{"formula": "TiSi₂", "sg": "Cmcm, orthorhombic", "case": "chromium interstitial", "xc": "r²SCAN", "Bader charge of Cr [e]": -0.47, "magnetic moment of Cr [μB]": 0, "relaxation volume [Å³]": 20.8, "shortest Cr-Si distance [Å]": 2.17, "shortest Cr-Ti distance [Å]": 2.59}
{"formula": "W₂C", "sg": "P-31m, trigonal", "case": "interstitial chromium diffusion", "xc": "r²SCAN", "Bader charge of Cr (at the transition state) [e]": 0.48, "magnetic moment of Cr (at the transition state) [μB]": 1.03, "relaxation volume (at the transition state) [Å³]": 13.0, "shortest Cr-C distance (at the transition state) [Å]": 2.13, "shortest Cr-W distance (at the transition state) [Å]": 2.28}